First-principles data

compound, case, theory, remark, result
bare W(110), "reaction HfI4 → HfI3* + I* at a full inhibitor layer of aniline (bound by aniline → C6H6N* + ½ H2; 2.7 per nm²), 1.48 nm² cell, gas at 10 Pa", transition-state theory on r2SCAN+rVV10, not checked against measurements; a higher saddle may lie on the way; with estimated vibrations, "Arrhenius parameter Ea for the rate constant from the adsorbed state at 250 °C 0.18 eV; log10 A (s⁻¹), reaction from the adsorbed state, 250 °C 13.1; log10 of the forward rate constant from the adsorbed state (s⁻¹) at 250 °C 11.4; decadic logarithm of the reverse reaction rate constant, k in s⁻¹, at 250 °C 4.5; log10 of the forward rate per site in s⁻¹ at 250 °C, ignoring the reverse reaction 3.9"
amorphous HfO2 with 6.7×10¹⁴ OH/cm², "reaction C4H11O3Si* + H2O → Si(nBu)(OH)3 + OH* at a full inhibitor layer of butyltrihydroxysilane (bound by Si(nBu)(OH)3 + OH* → SiC4H11O3* + H2O; 4.2 per nm²), lateral cell area 1.19 nm², under 10 Pa of gas", transition-state theory on rev-vdW-DF2//r2SCAN+rVV10, r2SCAN+rVV10 missed its lab check on layers' densities and losses; a higher saddle may lie on the way; a lower path may exist; one patch of a glass that a learned potential made; the reference surface relaxed to a lower form, "Arrhenius parameter Ea for the rate constant from the adsorbed state at 250 °C 0.93 eV; log10 of the forward rate constant from the adsorbed state (s⁻¹) at 250 °C 3.3; decadic logarithm of the reverse reaction rate constant, k in s⁻¹, at 250 °C 9.5; log10 of the probability of reaction per gas-surface collision at 250 °C -6.4"
"Ru (0001), bare", "reaction [C4H9S]* + TaCl5 → Cl* + [C4H9S]TaCl4 at a full inhibitor layer of butanethiol (bound by BuSH → C4H9S* + ½ H2; 5.7 per nm²), lateral cell area 1.57 nm², under 10 Pa of gas", transition-state theory on optB88-vdW//r2SCAN+rVV10, "not checked against measurements; from a constrained structure, not a true saddle; the top may be a constrained point on the way into the layer; with estimated vibrations", Arrhenius parameter Ea for the rate constant from the adsorbed state at 400 °C 2.31 eV; log10 of the forward rate constant from the adsorbed state (s⁻¹) at 400 °C -5.4; log10 of the probability of reaction per gas-surface collision at 400 °C -17.2
amorphous SiO2 with 4.1 Si-CH3 per nm², "reaction Ru(PhEt)(Et-chd) → Ru(PhEt)* + Et-chd (Ru(PhEt)(Et-chd) = (1-ethyl-1,4-cyclohexadiene)(ethylbenzene)ruthenium), 1.45 nm² cell, gas at 10 Pa", transition-state theory on r2SCAN+rVV10, "this method missed its lab check on sticking probabilities; a lower path may exist; an upper limit; from a constrained structure, not a true saddle; may include the release of crowding strain; one patch of a glass that a learned potential made; the slab may have a lower form; with estimated vibrations", "Arrhenius parameter Ea for the rate constant from the adsorbed state at 250 °C 2.96 eV; log10 A (s⁻¹), reaction from the adsorbed state, 250 °C 10.5; log10 of the forward rate constant from the adsorbed state (s⁻¹) at 250 °C -18.0; log10 of the probability of reaction per gas-surface collision at 250 °C -30.4"
"Cu (111), bare", "reaction Ru(dmpd)2 → C14H21Ru* + H* (by C-H scission; Ru(dmpd)2 = bis(2,4-dimethylpentadienyl)ruthenium) at a full inhibitor layer of butanethiol (bound by BuSH → C4H9S* + ½ H2; 6.1 per nm²), less one molecule per cell,, lateral cell area 1.48 nm², under 10 Pa of gas", transition-state theory on r2SCAN+rVV10, "not checked against measurements; a higher saddle may lie on the way; a surface atom is drawn up, over an unknown barrier; an unconfirmed saddle; with estimated vibrations", "Arrhenius parameter Ea for the rate constant from the adsorbed state at 250 °C 3.71 eV; log10 A (s⁻¹), reaction from the adsorbed state, 250 °C 14.4; log10 of the forward rate constant from the adsorbed state (s⁻¹) at 250 °C -21.4; log10 of the probability of reaction per gas-surface collision at 250 °C -35.4"
"TiN (100), bare", "reaction Ru(EtCp)2 → C14H17Ru* + H* (by C-H scission, on the surface's metal atoms; Ru(EtCp)2 = bis(ethylcyclopentadienyl)ruthenium) at a full inhibitor layer of CF3C2H4SH (bound by CF3C2H4SH → C3H4SF3* + ½ H2; 5.6 per nm²), lateral cell area 1.78 nm², under 10 Pa of gas", transition-state theory on rev-vdW-DF2//r2SCAN+rVV10, "not checked against measurements; from a constrained structure, not a true saddle; with estimated vibrations", Arrhenius parameter Ea for the rate constant from the adsorbed state at 250 °C 6.82 eV; log10 of the forward rate constant from the adsorbed state (s⁻¹) at 250 °C -52.2; log10 of the probability of reaction per gas-surface collision at 250 °C -65.4
"Mo (110), bare", "reaction [C6H6N]* + Si(OH)(OtBu)3 → OH* + [C6H6N]Si(OtBu)3* (Si(OH)(OtBu)3 = tris(tert-butoxy)(hydroxy)silane) at a full inhibitor layer of aniline (bound by aniline → C6H6N* + ½ H2; 2.6 per nm²), lateral cell area 1.54 nm², under 10 Pa of gas", transition-state theory on optB88-vdW//r2SCAN+rVV10, not checked against measurements; with estimated vibrations, "Arrhenius parameter Ea for the rate constant from the adsorbed state at 250 °C 2.39 eV; log10 of the forward rate constant from the adsorbed state (s⁻¹) at 250 °C -10.9; decadic logarithm of the reverse reaction rate constant, k in s⁻¹, at 250 °C -3.5; log10 of the forward rate per site in s⁻¹ at 250 °C, ignoring the reverse reaction -16.2"